| Compound | Space group | System | Method | Calculated energy band gap [eV] |
|---|---|---|---|---|
| BiSb₃Se₂Te₄ | - | two-dimensional structure | GLLB-SC | 1.26 |
| ScTaB₂ | Pmn2₁, #31 | (100) face, film 9.4 angstroms in thickness | revPBE | 0.00 |